Calculated properties

O at the coincidence interface of Ru(0001) with TiN(001), one solute atom per 1.01 nm², matched at 16:11 surface cells, rotated by 4.3°, TiN strained by 3.1% and -0.2% by RPBE (remark: the same calculation in r2SCAN missed its lab check; an idealized interface, with no sites tried inside the TiN) → Δ(2γ_int) per solute atom in the Rice-Wang model, solute on the TiN fracture surface (negative = embrittling) -2.18 eV
CoSi₂ in Fm3̄m, freestanding nanowire (growth direction [110], diameter 0.62 nm), modeled as a periodic Co₃Si₆ cell of 9 atoms by RPBE on rescaled r2SCAN geometries (remark: functionals differ widely on its moments) → electronic density of states at the Fermi energy, N(EF) 0.680 states/(eV atom)
perovskite SrTiO₃ with 1 Sc and 1 Nb both substituting for Ti per 4 formula units, lowest-energy config. found, stress = 0, SG P1, pseudocubic a ≤ b ≤ c, single domain, 0 K, const. strain by GGA-PBEsol (remark: the same calculation in r2SCAN+rVV10 missed its lab check; functionals disagree on how polar it is; the cell is polar, so this may be a frozen ferroelectric's response; omits the quantum motion that keeps real SrTiO3 non-polar) → lowest principal static k-value 71.4, intermediate principal value of the static permittivity tensor 97.5, largest eigenvalue of the static dielectric tensor 152
Ga-substituted Pbca ZrO₂ (antipolar orthorhombic), Ga/(all cations) = 12.5%, compensating O vacancy site fraction = 3.12%, fully relaxed, single Zr₂₈Ga₄O₆₂ SQS by r2SCAN+rVV10 (remark: not checked against measurements) → pseudocubic short-axis length 5.016 Å, median of the three pseudocubic lattice parameters 5.066 Å, length of the longest pseudocubic cell edge 5.211 Å
amorphous InGaZnO4 of low density (5.53 g/cm³), O atom (bonded to 1 In, 1 Ga and 2 Zn; 3.81 Å from the defect) at interstitial H (charge -1; as a hydroxyl; nearest metals Zn at 2.4 Å, Zn at 2.5 Å, Zn at 2.7 Å, In at 3.2 Å and Ga at 3.3 Å) by r2SCAN meta-GGA (remark: such values missed their lab check; a learned potential made the glass; it may ionize in a larger cell; metals trap two of the electrons, and in HSE06 such forms are almost never as stable as charge +1; includes a lasting rearrangement of the glass) → ¹⁷O C_Q -2.50 MHz, asymmetry ηQ of the quadrupole coupling tensor 0.81
In-Zn-O in the amorphous phase (In:Zn at. ratio 1:5), Zn atom (bonded to 3 O; to 4 O without the defect; 2.65 Å from the defect) at an O vacancy (charge +2; the missing O was bonded to 4 Zn; nearest metals Zn at 2.1 Å, Zn at 2.5 Å, Zn at 2.6 Å, Zn at 2.7 Å and Zn at 3.7 Å) by r2SCAN meta-GGA (remark: not checked against measurements; a learned potential made the glass; includes a lasting rearrangement of the glass; without the cell's charged background, about 0.2 eV higher per unit of positive charge; with the core hole its sign may differ) → Zn 1s binding energy shift in the initial-state approximation, relative to the Zn mean in the pristine film 1.25 eV, defect-induced initial-state shift in the Zn 1s binding energy of the same atom 0.82 eV
amorphous Al₂O₃ with 7.2×10¹⁴ OH/cm², reaction MoCl5 → MoCl4* + Cl* at a full inhibitor layer of pivalic acid (bound by tBuCOOH + OH* → C5H9O2* + H2O; 3.6 per nm²), less one molecule per cell,, 1.11 nm² periodic slab, gas held at 10 Pa by transition-state theory on rev-vdW-DF2//r2SCAN+rVV10 (remark: not checked against measurements; a surface atom is drawn up, over an unknown barrier; from a constrained structure, not a true saddle; in the adsorbed product the ligand only bridges to the surface; one patch of a glass that a learned potential made; other bonds change too; the constraint may raise the top; the slab has a lower form; with estimated vibrations) → log10 of the back-reaction rate constant in s⁻¹ at 400 °C -2.7
In-Ga-Zn oxide (amorphous, 1:3:6 metal atomic ratio), Zn atom (bonded to 4 O at 1.91 to 2.02 Å), defect-free, melt-quenched sample 2 by LAK on r2SCAN geometries (remark: such values missed their lab check; a learned potential made the glass) → ⁶⁷Zn NQCC (C_Q) -19.8 MHz
rhombohedral GeTe, Mn interstitial defect by HSE06 hybrid DFT (remark: a lower state may be missing; this method missed its lab check on levels) → PL FWHM (300 K, hole capture, initial charge +1) 0.20 eV
ZnSe in F4̄3m, Na_Zn at the (111) CTB, rotation-type twin, total supercell charge -1 by r2SCAN meta-GGA → Bader charge of Na at the site nearest the fault plane 0.82 e, shortest interatomic distance from Na at the site adjacent to the fault plane (closest site) 2.667 Å, sodium Bader net charge away from the fault (bulk-like site) 0.82 e, dNN(Na) far from the fault 2.664 Å
wurtzite Al₀.₈₃Sc₀.₁₇N doped with 2.08% Y on the cation sites, fully relaxed, single Al₃₉Sc₈YN₄₈ SQS by r2SCAN meta-GGA (remark: the same calculation in r2SCAN+rVV10 missed its lab check) → k_t² 11.5 %
Ge in Fd3̄m, under (110)[001] shear, all other stress components relaxed by r2SCAN meta-GGA → relative volume change at 1.4% shear strain 0.0 %, relative volume change at 3.5% shear strain 0.0 %, relative volume change at 7% shear strain 0.3 %, relative volume change at 10.5% shear strain 0.5 %, relative volume change at 14% shear strain 0.8 %, relative volume change at 17.5% shear strain 1.3 %
gas-phase reaction La(NH2)3 → La(NH2)2 + NH2 by a collision-limit estimate on ωB97M-V//PBE0-D3(BJ) (remark: not checked against measurements) → maximum possible log10 k∞ at 200 °C, k∞ in s⁻¹ -25.5, maximum possible log10 k∞ at 300 °C, k∞ in s⁻¹ -17.8, maximum possible log10 k∞ at 400 °C, k∞ in s⁻¹ -12.5
gaseous SiMe3Br, name: bromotrimethylsilane by r2SCAN-D4//ωB97X-D3(BJ) (remark: not checked against measurements) → vertical ionization energy 9.66 eV, adiabatic ionisation energy 9.40 eV
gaseous ZnHI, name: hydridoiodozinc by ωB97X-D3(BJ) → r(Zn-H) 1.528 Å, r(Zn-I) 2.411 Å, H-Zn-I bond angle 180 degrees
elementary step CHCHC(CHC)CHC* + * → CCHC(CHC)CHC* + H* on Ni(111) by rev-vdW-DF2 (remark: this method missed its lab check) → activation energy from the adsorbed reactant 0.60 eV
(CH₃)₃CN-covered Si-terminated Mo₅Si₃(110), periodic surface cell of 1.68 square nanometres by rev-vdW-DF2 (remark: the surface itself rearranges; at best metastable in rev-vdW-DF2; a forced packing, past saturation) → Φ at 5.4 adsorbates per nm² 3.61 eV, q_Bader per adsorbate (average, 5.4 nm⁻²) -1.27 e
Rh in Fm3̄m, Br bound to a monovacancy, Br coordinated by 12 Rh by RPBE on rescaled r2SCAN geometries (remark: not checked against measurements; the small cell strains the interstitial, raising its energy) → binding energy Eb between the vacancy and the Br interstitial (zero-point vibrations omitted, positive if binding is favourable) 5.45 eV, Eb(Br–vacancy) for interstitial Br (positive = bound, incl. r²SCAN ZPE) 5.49 eV
In-Ga-Zn oxide (amorphous, 4:1:1 metal atomic ratio), O atom (neighbours Ga at 1.85 Å (which has 5 O), In at 2.03 Å (4 O), In at 2.14 Å (6 O)), quenched structure 2, no defects, broadening of 1 eV, energy axis shifted so the ZnO peak matches experiment by r2SCAN with a full core hole (remark: such values missed their lab check; a learned potential made the glass) → O K-edge onset energy (σ = 0.25 Mb) 531.87 eV, intensity-weighted mean energy of the O K-edge absorption (528–548 eV) 538.45 eV, O K-edge XAS peak position (1st of 3 peaks) 534.3 eV, O K-edge NEXAFS peak energy (2nd peak out of 3) 536.5 eV, hν at O K-edge XAS peak 3 of 3 540.1 eV
Si(100)-(2×1), with one H on each dimer atom, reaction Si-H* + Ru(C6H6)(chd) → Si-Ru(C6H6)(chd·H)* (Ru(C6H6)(chd) = (benzene)(1,3-cyclohexadiene)ruthenium), 1.18 nm² cell, gas at 10 Pa by transition-state theory on r2SCAN+rVV10 (remark: this method missed its lab check on sticking probabilities; a lower path may exist; with estimated vibrations) → Arrhenius activation energy at 250 °C, relative to the adsorbed state 1.37 eV, log10 of the pre-exponential factor for the reaction from the adsorbed state in s⁻¹ at 250 °C 12.4, log10[k(250 °C)/s⁻¹] for the adsorbed precursor state reacting -0.8, log10 of the back-reaction rate constant in s⁻¹ at 250 °C 1.2, log10(forward TOF / s⁻¹) at 250 °C, without the back reaction -9.5
otherwise bare Si(001)-(2×1), reaction H* + H* → H2(g) (recombinative desorption) at the two atoms of one dimer (Si-H and Sn-H), 2.36 nm² simulation cell by r2SCAN+rVV10 (remark: the surface rearranged as it relaxed) → R(H-H) in the transition-state geometry, new bond 1.07 Å, TS bond length of the Si–H bond that is cleaved 1.62 Å, TS bond length of the Sn–H bond that is cleaved 2.40 Å, lower limit of the transition-state imaginary frequency 948 cm⁻¹
Nb(110) with 3.3 Cl/nm² on the terrace, etch step *NbO + *Cl → NbOCl(g) (the Nb is an adatom, and takes Cl from the terrace), in-plane supercell area: 1.23 nm2 by rev-vdW-DF2//r2SCAN+rVV10 (remark: not checked against measurements; its electronic state is in doubt; the open-shell product is less sure) → effective activation energy Ea,eff (largest uphill climb from any state to a later one, desorption included) 5.49 eV
4H-SiC in P63mc, Be on Si's site, on the hexagonal site of Si, net spin 1 μB at charge -1 and 0 μB at charge -2 by HSE06 hybrid DFT → mass-weighted displacement ΔQ between charge states -1 and -2 1.14 amu^½ Å, peak atomic displacement for the -1/-2 charge-state pair 0.25 Å
the gas-phase dissociative electron attachment e⁻ + La(OMe) → La + OCH3⁻ by PBE0-D3(BJ)//ωB97X-D3(BJ) (remark: not checked against measurements; an atom's spin-orbit lowering may be too small) → thermochemical onset at 0 K 3.35 eV